DFT results

B₂InMnO₆ (P-1, triclinic), at T = 600 K / r2SCAN+U / lattice thermal conductivity 5.6 W/(m K) / isotopically pure lattice thermal conductivity 5.7 W/(m K) / lattice thermal conductivity in 100 nm grains 4.3 W/(m K) / lattice thermal diffusivity 1.6 mm²/s / isochoric heat capacity 3.58 MJ/(m³ K) / heat capacity weighted anharmonic linewidth percent of frequency 2.5
O₇P₂Pd (P2₁/c, monoclinic), at T = 600 K / r2SCAN meta-GGA / lattice thermal conductivity 3.3 W/(m K) / isotopically pure lattice thermal conductivity 3.3 W/(m K) / lattice thermal conductivity in 100 nm grains 2.6 W/(m K) / lattice thermal diffusivity 1.1 mm²/s / isochoric heat capacity 2.93 MJ/(m³ K) / heat capacity weighted anharmonic linewidth percent of frequency 3.1
Al₂As₂O₇Sr (R32, rhombohedral), at T = 600 K / r2SCAN meta-GGA / lattice thermal conductivity 2.3 W/(m K) / isotopically pure lattice thermal conductivity 2.3 W/(m K) / lattice thermal conductivity in 100 nm grains 2.0 W/(m K) / lattice thermal diffusivity 0.93 mm²/s / isochoric heat capacity 2.44 MJ/(m³ K) / heat capacity weighted anharmonic linewidth percent of frequency 4.0
GeLiNdO₄ (Pbcn, orthorhombic), at T = 600 K / r2SCAN meta-GGA / lattice thermal conductivity (a) 2.8 W/(m K) / lattice thermal conductivity (b) 2.2 W/(m K) / lattice thermal conductivity (c) 2.4 W/(m K)